First-principles data

When the (110) surface of TiPtAu (P4/nmm) (9.5 Å film) is calculated with AM05 (remark: doubtful: it includes the strain energy of another functional's geometry), the surface energy is 1.8 J/m².
We ran PBEsol on monoclinic Ti7PtAg4 (C2/m, No. 12) and found that its density of states within about 0.4 eV of the Fermi level is 1.220 states/eV per atom, its spin polarisation near the Fermi level is 3.94 % and its largest spin moment on one atom is 0.618 μB.
When monoclinic Sr2Ni2As2N (C2/m, No. 12) is calculated with PBEsol, the formation energy is -0.7 eV per atom.
We ran optB86b-vdW+U on AlVO4 (P2/c) and found that its calculated widest gap near the Fermi level is 1.899 eV and its calculated gap between filled and empty levels is 1.899 eV.